{"compound": "Ir₈Li₃MgGe₄", "space_group": "I4/mmm, No. 139", "method": "PBEsol", "lowest optical phonon at the zone centre (negative if imaginary) [cm⁻¹]": 77.64}
{"compound": "NiCo3Ge3Si", "space_group": "R3", "method": "r2SCAN+rVV10", "volume [Å³ per atom]": 12}
{"compound": "thortveitite-type In₂Ge₂O₇", "space_group": "C2/m, No. 12", "system": "-1.2% biaxial strain in the (100) plane", "method": "HSE06", "remark": "doubtful: two programs disagree under PBEsol", "mean distance to the nearest neighbour [Å]": 1.806, "shortest distance from O to its first shell of neighbours [Å]": 1.719, "longest distance from O to its first shell of neighbours [Å]": 1.746}
{"compound": "HgO", "space_group": "P3221", "method": "r2SCAN+D3(BJ)", "hole mass (harmonic mean over directions) [m_e]": 1.559}
{"compound": "Mg3HfTi2Ag6", "space_group": "Cmmm", "system": "-1% uniaxial strain along [100]", "method": "HISS", "calculated band gap [eV]": 0.0}
{"compound": "MgVRh₄Ga₂", "space_group": "P4/mmm, No. 123", "method": "PBEsol", "volume [Å³ per atom]": 14}
{"compound": "TaAu2Cu", "space_group": "P4/mmm", "method": "r2SCAN", "density of states within about 0.2 eV of the Fermi level [states/eV per atom]": 0.478, "mean Fermi velocity [10⁵ m/s]": 6.744}
{"compound": "WTa5Al2", "space_group": "P-4m2", "method": "MACE-MPA-0 (machine-learned potential)", "shear modulus (Hill average) [GPa]": 97.60, "Young's modulus (Hill average) [GPa]": 251.3, "elastic constant C11 [GPa]": 333.6, "elastic constant C12 [GPa]": 117.2, "elastic constant C13 [GPa]": 119.2, "elastic constant C33 [GPa]": 398.4}
{"compound": "ZrTaSe₂Te₂", "space_group": "P3̄m1, No. 164", "system": "at 2 GPa", "method": "r2SCAN+D3(BJ)", "change in volume [%]": -5.006}
{"compound": "Hf₅RhNi₄", "space_group": "P4/mmm, No. 123", "method": "r2SCAN-L", "calculated band gap [eV]": 0.0}
{"compound": "V₃Ru₂Fe₂", "space_group": "C2/m, No. 12", "system": "spins 120° spiral", "method": "rVV10", "largest spin moment on one atom [μB]": 1.580}
{"compound": "FeCo₄Sn₅", "space_group": "P4/mmm, No. 123", "method": "r2SCAN", "remark": "doubtful: two programs disagree under PBEsol", "refractive index at 589 nm": 2.894, "extinction coefficient at 589 nm": 3.045, "refractive index at 193 nm": 1.212, "extinction coefficient at 193 nm": 2.870}
{"compound": "InFeGaF₆", "space_group": "C2, No. 5", "system": "spins up-up-down-down", "method": "PBEsol+U", "net magnetic moment [μB per atom]": 0.0}
{"compound": "Pd₆BiAs", "space_group": "R3̄m, No. 166", "system": "+1.5% uniaxial strain along [0001]", "method": "PBEsol", "density of states within about 0.2 eV of the Fermi level [states/eV per atom]": 0.613, "energy relative to the unstrained cell [meV/atom]": 1.783, "uniaxial stress, positive in tension [GPa]": 2.296}
{"compound": "Sr₃Al₃Ge₂TaO₁₄", "space_group": "P321, No. 150", "method": "PBEsol", "elastic constant C33 [GPa]": 200.9, "elastic constant C44 [GPa]": 56.41, "Poisson's ratio (Hill average)": 0.294, "longitudinal speed of sound in a polycrystal [km/s]": 5.749, "transverse speed of sound in a polycrystal [km/s]": 3.105, "elastic Debye temperature [K]": 438.5}
{"compound": "ZnAl4As4S", "space_group": "R3m", "system": "-2.4% biaxial strain in the (0001) plane", "method": "LDA", "hole mass (harmonic mean over directions) [m_e]": 0.293}
{"compound": "Co₂PdSiO₄", "space_group": "Fmm2, No. 42", "system": "+1.5% biaxial strain in the (001) plane", "method": "PBEsol", "net magnetic moment [μB per atom]": 0.8}
{"compound": "Ti4TaC5", "space_group": "I4/m", "system": "on the lattice of Zr4TaC5", "method": "LDA", "density of states within about 0.2 eV of the Fermi level [states/eV per atom]": 0.286}
{"compound": "C₅H₁₀CdN₄O₄S₂", "space_group": "P2₁2₁2₁, No. 19", "system": "at 6 GPa", "method": "r2SCAN+D3(BJ)", "lattice constant a [Å]": 7.918, "lattice constant b [Å]": 8.810, "lattice constant c [Å]": 13.56, "density [g/cm³]": 2.575, "mean distance to the nearest neighbour [Å]": 1.204, "shortest distance from C to its first shell of neighbours [Å]": 1.082}
{"compound": "TiVS₂", "space_group": "P3̄1m, No. 162", "method": "r2SCAN", "density of states within about 0.4 eV of the Fermi level [states/eV per atom]": 0.733}
{"compound": "W₂MoAl₇Co", "space_group": "Cm, No. 8", "method": "HSE06", "volume [Å³ per atom]": 14}
{"compound": "YCu2As2", "space_group": "P-3m1", "method": "MACE-MPA-0 (machine-learned potential)", "shear modulus (Hill average) [GPa]": 28.53, "Young's modulus (Hill average) [GPa]": 77.48, "elastic constant C11 [GPa]": 153.9, "elastic constant C12 [GPa]": 54.80, "elastic constant C13 [GPa]": 60.59, "elastic constant C33 [GPa]": 158.5}
{"compound": "K2NiF4-type Ca₂SiO₄", "space_group": "I4/mmm, No. 139", "system": "at 16 GPa", "method": "PBEsol", "hole mass (harmonic mean over directions) [m_e]": 1.025}
{"compound": "SrCaPd2Al4Si2", "space_group": "C2", "method": "PET-OMAD-S (machine-learned potential)", "bulk modulus [GPa]": 82}